CdHgSTe (R3m)
functional: PBEsol
bulk modulus: 48 GPa